monoclinic C8 Si7 Sn1 in Pm by DFT (PBEsol) => aggregate compressional wave velocity VP 10.46 km/s, polycrystalline shear wave velocity 6.483 km/s, Debye temperature ΘD from the average sound velocity 957.9 K
cubic SrHfO3 in Pm-3m by MACE-MPA-0 (machine-learned potential) => aggregate compressional wave velocity VP 6.344 km/s, polycrystalline shear wave velocity 3.670 km/s, Debye temperature ΘD from the average sound velocity 500.8 K [experiment: SrHfO3 (orthorhombic perovskite, Pnma): longitudinal speed of sound = 6118 m/s (ceramic, 298 K, 91% dense, ultrasonic pulse-echo), transverse speed of sound = 3531 m/s, or 3.531 km/s (ceramic, 298 K, 91% dense, ultrasonic pulse-echo), Debye temperature = 490 K (ceramic, from elastic constants, 91% dense, ultrasonic pulse-echo)]
cubic iron in Fm-3m by MACE-MPA-0 (machine-learned potential) => aggregate compressional wave velocity VP 4.273 km/s, polycrystalline shear wave velocity 2.898 km/s, Debye temperature ΘD from the average sound velocity 432.5 K [experiment: Fe (Im-3m): longitudinal speed of sound = 5.85 km/s (polycrystal, 293 K), Debye temperature = 453 K (calorimetric, heat capacity Debye fit); Fe (bcc, Im-3m): transverse speed of sound = 3226 m/s (polycrystal)]
rock-salt germanium selenide in Fm-3m by r2SCAN meta-GGA => aggregate compressional wave velocity VP 4.574 km/s, polycrystalline shear wave velocity 2.778 km/s, Debye temperature ΘD from the average sound velocity 325.3 K
cubic Ru3Pt intermetallic in Pm-3m, keeping the Fe3Pt lattice by PET-OMat-S (machine-learned potential) => aggregate compressional wave velocity VP 6.954 km/s, polycrystalline shear wave velocity 3.920 km/s, Debye temperature ΘD from the average sound velocity 551.3 K
rock-salt barium telluride in Fm-3m by MACE-MPA-0 (machine-learned potential) => aggregate compressional wave velocity VP 3.363 km/s, polycrystalline shear wave velocity 1.953 km/s, Debye temperature ΘD from the average sound velocity 182.2 K
zinc-blende magnesium selenide by MACE-MPA-0 (machine-learned potential) => aggregate compressional wave velocity VP 4.872 km/s, polycrystalline shear wave velocity 2.452 km/s, Debye temperature ΘD from the average sound velocity 272.6 K
antifluorite magnesium germanide in Fm-3m by DFT (PBEsol) => aggregate compressional wave velocity VP 5.934 km/s, polycrystalline shear wave velocity 3.707 km/s, Debye temperature ΘD from the average sound velocity 437.6 K [experiment: Debye temperature = 363 K]
Cs2NaYCl6 in Fm-3m by PET-OMat-S+D3(BJ) (machine-learned potential) => aggregate compressional wave velocity VP 3.304 km/s, polycrystalline shear wave velocity 1.849 km/s, Debye temperature ΘD from the average sound velocity 195.4 K
cubic SrVO3 in Pm-3m by PET-OMat-S (machine-learned potential) => aggregate compressional wave velocity VP 7.109 km/s, polycrystalline shear wave velocity 3.793 km/s, Debye temperature ΘD from the average sound velocity 551.8 K
cubic Cd4 Se3 Te1 in P-43m by PET-OMAD-S (machine-learned potential) => aggregate compressional wave velocity VP 3.409 km/s, polycrystalline shear wave velocity 1.574 km/s, Debye temperature ΘD from the average sound velocity 170.6 K
cubic vanadium ruthenium silicide (VRuSi) in F-43m by MACE-MPA-0 (machine-learned potential) => aggregate compressional wave velocity VP 6.443 km/s, polycrystalline shear wave velocity 3.012 km/s, Debye temperature ΘD from the average sound velocity 401.4 K